[r2SCAN] NaLiH6Si4O12 [Cc]: me* = 0.51 m0
[HISS] rhombohedral Ba2BiI [R-3m, rhombohedral]: me* = 0.39 m0
[PBEsol] BaSrHf2O6 [Pm]: me* = 0.54 m0
[TASK] tetragonal CdZn2HgSe4 [I-4, tetragonal]: me* = 0.13 m0
[OFR2] orthorhombic Ca2BiPO6 [Cmc21, orthorhombic]: me* = 0.91 m0
[r2SCAN] rhombohedral SrMgSe2 [R-3m, rhombohedral]: me* = 0.41 m0
[PBEsol] orthorhombic Hg2Zn3Se5 [Imm2, orthorhombic] (remark: doubtful: the gap is so narrow that the bands may be inverted): me* = 0.03 m0
[r2SCAN+D3(BJ)] orthorhombic YTeBr [Pmmn, orthorhombic]: me* = 1.08 m0
[LDA] Hf4ZrS4Se6 [Cm] (remark: doubtful): me* = 0.52 m0
[LDA] monoclinic Ba2SrCaTe4 [P2/m, monoclinic] (remark: doubtful): me* = 0.37 m0
[rMS-RPBEl] cubic LaNiBi [F-43m, cubic]: me* = 0.48 m0
[r2SCAN] tetragonal BeCdSi2P4 [I-4, tetragonal]: me* = 0.34 m0